Computed values

Compound, Space group, System, Functional, Result
YIn2GaN4, #8, "neutral vacant gallium site, 32-atom host supercell", LDA, total spin moment per cell 2.963 μB; max. atomic spin moment m_s 0.463 μB
Sr, Fm-3m, "(001) surface, 9.0 Å film", MACE-MPA-0 (machine-learned potential), surface energy σ 0.28 J m-2
InAl2PAs2, #119, -, PET-MAD-S 1.6 (machine-learned potential), G_VRH 37.21 GPa; modulus of elasticity (Hill average) 94.16 GPa; second-order elastic constant C11 123.5 GPa; second-order elastic constant C12 27.31 GPa; second-order elastic constant C13 49.96 GPa; second-order elastic constant C33 99.80 GPa
hafnium titanate (HfTiO4), #18, "(010) facet, 7.6 Å slab", PBEsol, ionization energy 6.51 eV